First-principles data

## trigonal NbW2ZrSe8 [P3m1]
DFT (PBEsol) results
density of states N(E) averaged over approximately E_F ± 0.4 eV: 0.348 states/eV per atom

## monoclinic WMo2GeSi5 [Cm], uniaxial [010] strain of -3.6%
LAK results
density of states N(E) averaged over approximately E_F ± 0.2 eV: 0.068 states/eV per atom